First-principles data

crystal; space group; system; functional; configuration coordinate displacement ΔQ for the +2/+1 transition [amu^½ Å]; maximum ionic displacement between the +2 and +1 charge states [Å]
ceria (CeO₂); No. 225; oxygen monovacancy, spin-polarized, total moment 0 μB at charge state +2 and 1 μB at charge state +1; HISS; 1.47; 0.13